Computed values

InAl3As4 (P-43m), Re on Al's site, an ordered alloy, with the pure elements as reservoirs; rev-vdW-DF2 with HSE06 band edges (remark: not checked against measurements); formation energy with the Fermi level at midgap 4.02 eV; lowest-formation-energy charge state at midgap 0.00 e